Simulation summary

According to LAK on r2SCAN geometries, an H atom (of a hydroxyl; nearest O at 0.987 and 1.62 Å; its O has Ga at 1.88 Å (which has 3 O), Ga at 1.96 Å (5 O)) at interstitial H (charge -1; as a hydroxyl; nearest metals Zn at 2.4 Å, Ga at 2.5 Å, Ga at 2.5 Å, Ga at 2.6 Å and Zn at 3.3 Å) in a-In–Ga–Zn–O with cation ratio In:Ga:Zn = 2:1:3 (remark: such values missed their lab check, which had only other elements; a learned potential made the glass; metals trap two of the electrons, and in HSE06 such forms are almost never as stable as charge +1; includes a lasting rearrangement of the glass) has a quadrupole coupling C_Q of ²H of 0.213 MHz and a field-gradient asymmetry η of 0.10.
At the LAK on r2SCAN geometries level, an H atom (of a hydroxyl; nearest O at 0.976 and 1.94 Å; its O has Ga at 1.96 Å (which has 5 O), Zn at 2.00 Å (4 O)) at interstitial H (charge +1; as a hydroxyl; nearest metals Ga at 2.4 Å, Zn at 2.6 Å, Zn at 2.6 Å, Ga at 2.8 Å and Zn at 3.1 Å) in a-In–Ga–Zn–O with cation ratio In:Ga:Zn = 1:3:6 (remark: such values missed their lab check, which had only other elements; a learned potential made the glass) shows a quadrupole coupling C_Q of ²H of 0.264 MHz and a field-gradient asymmetry η of 0.03.
At the LAK on r2SCAN geometries level, an H atom (neighbours Ga at 1.62 Å (which has 3 O), Zn at 1.81 Å (3 O); nearest O at 2.71 and 2.75 Å) at an O vacancy holding two H (charge 0; as two H on metals; the missing O was bonded to 2 Ga and 1 Zn; nearest metals Ga at 1.8 Å, Zn at 2.0 Å, Ga at 2.8 Å, Zn at 3.2 Å and Zn at 3.3 Å) in amorphous Ga-Zn-O with Ga:Zn = 1:5 (remark: such values missed their lab check, which had only other elements; a learned potential made the glass; includes a lasting rearrangement of the glass) shows a quadrupole coupling C_Q of ²H of 0.067 MHz and a field-gradient asymmetry η of 0.36.
According to HSE06 on r2SCAN geometries, an H atom (of a hydroxyl; nearest O at 1.002 and 1.71 Å; its O has Ga at 2.04 Å (which has 5 O), In at 2.17 Å (5 O), In at 2.49 Å (5 O)) at an O vacancy holding two H (charge +2; as one H on metal and a hydroxyl; the missing O was bonded to 3 In and 1 Ga; nearest metals Ga at 2.0 Å, In at 2.1 Å, In at 2.2 Å, In at 2.4 Å and In at 3.6 Å) in amorphous In-Ga oxide (In:Ga = 3:1) (remark: such values missed their lab check, which had only other elements; a learned potential made the glass) has a quadrupole coupling C_Q of ²H of 0.191 MHz and a field-gradient asymmetry η of 0.05.
According to HSE06 on r2SCAN geometries, an H atom (neighbours Zn at 1.61 Å (which has 3 O), Zn at 1.67 Å (3 O); nearest O at 2.67 and 2.82 Å) at an O vacancy holding two H (charge 0; as two H on metals; the missing O was bonded to 2 Ga and 1 Zn; nearest metals Ga at 1.7 Å, Ga at 2.9 Å, Ga at 3.1 Å, Zn at 3.6 Å and Ga at 3.7 Å) in amorphous Ga-Zn-O with Ga:Zn = 1:1 (remark: such values missed their lab check, which had only other elements; a learned potential made the glass; includes a lasting rearrangement of the glass; the sign means little, as η is near 1) has a quadrupole coupling C_Q of ²H of -0.050 MHz and a field-gradient asymmetry η of 0.97.
At the HSE06 on r2SCAN geometries level, an H atom (neighbours Ga at 1.60 Å (which has 3 O); nearest O at 2.49 and 2.57 Å) at an O vacancy holding one H (charge +1; as H on metal; the missing O was bonded to 2 Ga and 2 Zn; nearest metals Ga at 1.7 Å, Ga at 2.2 Å, Zn at 2.5 Å, Zn at 2.5 Å and Zn at 2.9 Å) in amorphous Ga-Zn-O with Ga:Zn = 2:1 (remark: such values missed their lab check, which had only other elements; a learned potential made the glass) shows a quadrupole coupling C_Q of ²H of 0.064 MHz and a field-gradient asymmetry η of 0.13.
At the LAK on r2SCAN geometries level, an H atom (of a hydroxyl; nearest O at 0.981 and 2.07 Å; its O has Zn at 2.10 Å (which has 3 O), In at 2.30 Å (6 O), In at 2.36 Å (6 O)) at interstitial H (charge -1; as a hydroxyl; nearest metals In at 2.6 Å, Zn at 2.8 Å, In at 2.8 Å, In at 2.9 Å and In at 3.0 Å) in a-In–Ga–Zn–O with cation ratio In:Ga:Zn = 3:1:1 (remark: such values missed their lab check, which had only other elements; a learned potential made the glass; it may ionize in a larger cell; metals trap two of the electrons, and in HSE06 such forms are almost never as stable as charge +1; includes a lasting rearrangement of the glass) shows a quadrupole coupling C_Q of ²H of 0.251 MHz and a field-gradient asymmetry η of 0.02.
According to LAK on r2SCAN geometries, an H atom (neighbours Zn at 1.63 Å (which has 3 O), Zn at 1.66 Å (3 O); nearest O at 2.32 and 2.59 Å) at an O vacancy with one H 3.4 Å away (charge -1; as H on metal; the missing O was bonded to 4 Zn; the metals nearest to the vacant site are In at 1.8 Å, Zn at 1.9 Å, Zn at 1.9 Å, Zn at 2.7 Å and Zn at 3.1 Å) in amorphous In-Zn-O with In:Zn = 1:3 (remark: such values missed their lab check, which had only other elements; a learned potential made the glass; it may ionize in a larger cell; metals trap two of the electrons, and in HSE06 such forms are almost never as stable as charge +1) has a quadrupole coupling C_Q of ²H of 0.075 MHz and a field-gradient asymmetry η of 0.44.
According to LAK on r2SCAN geometries, an H atom (of a hydroxyl; nearest O at 0.985 and 1.80 Å; its O has Zn at 1.94 Å (which has 4 O), Zn at 2.07 Å (4 O), In at 2.30 Å (6 O)) at an O vacancy holding two H (charge +2; as one H on metal and a hydroxyl; the missing O was bonded to 2 In and 2 Zn; nearest metals Zn at 1.9 Å, In at 2.2 Å, In at 2.5 Å, Zn at 2.6 Å and Ga at 3.3 Å) in a-In–Ga–Zn–O with cation ratio In:Ga:Zn = 1:1:2 (remark: such values missed their lab check, which had only other elements; a learned potential made the glass) has a quadrupole coupling C_Q of ²H of 0.236 MHz and a field-gradient asymmetry η of 0.06.
According to LAK on r2SCAN geometries, an H atom (neighbours Ga at 1.62 Å (which has 3 O), In at 2.07 Å (5 O); nearest O at 2.76 and 2.78 Å) at an O vacancy holding one H (charge +1; as H on metal; the missing O was bonded to 1 In and 2 Ga; nearest metals Ga at 1.6 Å, In at 2.3 Å, Ga at 2.7 Å, Ga at 2.9 Å and Ga at 3.2 Å) in amorphous In-Ga oxide (In:Ga = 1:5) (remark: such values missed their lab check, which had only other elements; a learned potential made the glass; includes a lasting rearrangement of the glass) has a quadrupole coupling C_Q of ²H of 0.068 MHz and a field-gradient asymmetry η of 0.35.
At the LAK on r2SCAN geometries level, an H atom (neighbours In at 1.88 Å (which has 4 O), Zn at 1.99 Å (5 O), In at 2.16 Å (5 O); nearest O at 2.54 and 2.54 Å) at interstitial H (charge -1; as H on metal; nearest metals In at 1.9 Å, Zn at 2.0 Å, In at 2.2 Å, In at 3.0 Å and In at 3.4 Å) in amorphous In-Zn-O with In:Zn = 1:1 (remark: such values missed their lab check, which had only other elements; a learned potential made the glass; usually not the lowest form at this charge; includes a lasting rearrangement of the glass) shows a quadrupole coupling C_Q of ²H of 0.033 MHz and a field-gradient asymmetry η of 0.47.
At the HSE06 on r2SCAN geometries level, an H atom (neighbours Zn at 1.64 Å (which has 3 O), Zn at 1.90 Å (4 O); nearest O at 2.78 and 2.83 Å; H at 1.88 Å) at two interstitial H from a split H2 (charge 0; as one H on metal and a hydroxyl; the metals nearest to either H are Zn at 1.6 Å, Zn at 1.9 Å, Ga at 2.3 Å, Zn at 2.5 Å and In at 2.7 Å) in a-In–Ga–Zn–O with cation ratio In:Ga:Zn = 3:1:2 (remark: such values missed their lab check, which had only other elements; a learned potential made the glass; includes a lasting rearrangement of the glass) shows a quadrupole coupling C_Q of ²H of 0.052 MHz and a field-gradient asymmetry η of 0.48.
At the DFT (r2SCAN) level, an H atom (neighbours Ga at 1.67 Å (which has 3 O), Ga at 1.89 Å (4 O); nearest O at 2.52 and 2.54 Å) at an O vacancy holding one H (charge +1; as H on metal; the missing O was bonded to 3 Ga; nearest metals Ga at 1.7 Å, Ga at 2.0 Å, Ga at 2.3 Å, Ga at 3.3 Å and In at 3.5 Å) in amorphous In-Ga-O with In:Ga = 1:1 (remark: such values missed their lab check, which had only other elements; a learned potential made the glass) shows a quadrupole coupling C_Q of ²H of 0.072 MHz and a field-gradient asymmetry η of 0.08.
According to DFT (r2SCAN), an H atom (of a hydroxyl; nearest O at 0.968 and 2.24 Å; its O has Zn at 2.05 Å (which has 3 O), Zn at 2.08 Å (5 O), Zn at 2.16 Å (5 O)) at interstitial H (charge -1; as a hydroxyl; nearest metals Zn at 2.2 Å, Zn at 2.4 Å, Zn at 2.4 Å, Zn at 2.4 Å and Zn at 2.7 Å) in amorphous Ga-Zn-O with Ga:Zn = 1:2 (remark: such values missed their lab check, which had only other elements; a learned potential made the glass; metals trap two of the electrons, and in HSE06 such forms are almost never as stable as charge +1; includes a lasting rearrangement of the glass) has a quadrupole coupling C_Q of ²H of 0.302 MHz and a field-gradient asymmetry η of 0.01.
According to LAK on r2SCAN geometries, an H atom (neighbours Ga at 1.72 Å (which has 4 O), In at 2.01 Å (4 O); nearest O at 2.48 and 2.56 Å) at an O vacancy with one H 4.4 Å away (charge +1; as H on metal; the missing O was bonded to 1 In and 2 Ga; the metals nearest to the vacant site are Ga at 2.1 Å, Ga at 2.5 Å, In at 2.7 Å, In at 3.1 Å and Ga at 3.2 Å) in amorphous In-Ga-O with In:Ga = 2:1 (remark: such values missed their lab check, which had only other elements; a learned potential made the glass) has a quadrupole coupling C_Q of ²H of 0.060 MHz and a field-gradient asymmetry η of 0.17.
According to LAK on r2SCAN geometries, an H atom (neighbours Zn at 1.63 Å (which has 3 O), Zn at 1.64 Å (3 O); nearest O at 2.41 and 2.53 Å) at interstitial H (charge -1; as H on metal; nearest metals Zn at 1.6 Å, Zn at 1.6 Å, Zn at 2.6 Å, Zn at 2.7 Å and Zn at 2.9 Å) in amorphous In-Zn-O with In:Zn = 1:5 (remark: such values missed their lab check, which had only other elements; a learned potential made the glass; the structure isn't a minimum in HSE06; usually not the lowest form at this charge; includes a lasting rearrangement of the glass) has a quadrupole coupling C_Q of ²H of 0.062 MHz and a field-gradient asymmetry η of 0.63.